Calculations on neutral zinc on the scandium site in rhombohedral ScZnInO$_{4}$ [R3m, no. 160] (periodic cell with 28 atoms) with LDA yield a total magnetic moment per cell of 0.916 μ_B and a largest local magnetic moment (spin contribution) of 0.240 μ_B.

Calculations on the (100) monoclinic SnGe$_{2}$ surface [C2/m, no. 12] (d$_{slab}$ = 18.9 Å, hydrogen termination) with PBEsol yield a density of states within about 0.2 eV of the Fermi energy of 0.020 states/eV per atom and a surface energy γ relative to the bulk crystal and gas-phase H$_{2}$ of 0.460 J m⁻².

Calculations on monoclinic Se$_{2}$S [C2, no. 5] with PBE+D3(BJ) (remark: doubtful) yield a harmonic mean of the directional hole effective masses of 0.374 m0.

With PBE, we obtain for zinc at the gallium position in GaAs (site fraction 1/16) (remark: doubtful) an energy of substitution of 0.58 eV.